Calculated properties

With rev-vdW-DF2, we obtain for HfTa3C2 [C2/m] a density of states within about 0.4 eV of the Fermi level of 0.507 states/eV per atom.
With AM05, we obtain for Ni8AuInSn2 [P3m1] a density of states within about 0.4 eV of the Fermi level of 0.959 states/eV per atom.
With optPBE-vdW, we obtain for Ta6VFe [Pmmm] a density of states within about 0.4 eV of the Fermi level of 1.035 states/eV per atom, a spin polarisation near the Fermi level of 0.47 % and a largest spin moment on one atom of 0.384 μB.
Calculations on Ti12Cu3Ni [I4/mmm] (+2% uniaxial strain along [110]) with SCAN+rVV10 yield a density of states within about 0.4 eV of the Fermi level of 1.054 states/eV per atom.
Calculations on VTi2Si3C6 [P3m1] (pressure: 8 GPa) with DFT-PBEsol yield a density of states within about 0.4 eV of the Fermi level of 0.293 states/eV per atom.
Calculations on UCo3 [R-3m] (+1.5% (0001) biaxial strain) with DFT (LDA) yield a density of states within about 0.4 eV of the Fermi level of 1.587 states/eV per atom, an energy relative to the unstrained cell of 7.825 meV/atom and a mean in-plane stress, positive in tension of 6.645 GPa.
With DFT (LDA), we obtain for VAg8 [I4/mmm] (ferromagnetic configuration) a density of states within about 0.4 eV of the Fermi level of 0.655 states/eV per atom, a spin polarisation near the Fermi level of 42.64 % and a largest spin moment on one atom of 2.389 μB.
Calculations on Zr4S6SeTe [P3m1] (on the lattice of Pt4S6SeTe) with rev-vdW-DF2 yield a density of states within about 0.4 eV of the Fermi level of 0.239 states/eV per atom.
Calculations on WFeIr6 [P4/mmm] with vdW-DF-cx yield a density of states within about 0.4 eV of the Fermi level of 0.706 states/eV per atom and a largest spin moment on one atom of 2.916 μB.
With DFT (r2SCAN), we obtain for Ag8In3 [C2/m] a density of states within about 0.4 eV of the Fermi level of 0.266 states/eV per atom.
Calculations on Mo3Pt5 [Pbam] with DFT (LDA) yield a density of states within about 0.4 eV of the Fermi level of 1.019 states/eV per atom.
With hybrid DFT (HSE06), we obtain for Au6Sn5 [C2/c] a density of states within about 0.4 eV of the Fermi level of 0.319 states/eV per atom.